An N atom (bonded to 3 Si, and to Si of the surface) of intact adsorbed trisilylamine on dried amorphous SiO2 surface with strained, exposed Si and a free OH density of 1.4 nm⁻² (θ = 0.69 nm⁻²) was studied in PBEsol ΔSCF on r2SCAN+rVV10 geometries (remark: not checked against measurements; one small patch, and a learned potential made the glass; the surface is metastable, as it has a lower form; at best metastable, as a reacted form is lower), where its N 1s core-level shift with respect to N bound to 3 Si atoms in gaseous SiH3(NSi2H6) equals 1.40 eV.